According to PBEsol on HSE06 geometries, Al_Hf-Ta_Hf in hafnium(IV) oxide [Pca2₁, #29] (charge -1, spin 1/2, about C1 symmetry, nucleus: Hf with 7 O at 2.03 to 2.29 Å, 3.46 Å from the atom with the most spin) (remark: hardly checked against measurements for such a metal; the electron may be partly the host's own; the isotropic part lacks core polarization) has an isotropic hyperfine coupling constant of ¹⁷⁷Hf of 5.24 MHz and a ¹⁷⁷Hf dipolar HFC A_dip (A∥ = A_iso + 2A_dip) of 0.29 MHz.

According to HSE06 on r²SCAN geometries, a Ga atom (bonded to 4 O; 3.05 Å from the defect) at an O vacancy with two H 2.7 and 4.2 Å away (charge +2; as one H on metal and a hydroxyl; the missing O was bonded to 3 Ga; the metals nearest to the vacant site are Ga at 2.0 Å, Ga at 2.1 Å, Ga at 2.4 Å, Ga at 2.8 Å and Ga at 3.4 Å) in amorphous Ga-Zn oxide (Ga:Zn = 5:1) (remark: such values missed their lab check; a learned potential made the glass; the sign means little, as η is near 1) has a nuclear quadrupole coupling constant C_Q of ⁷¹Ga of -23.0 MHz.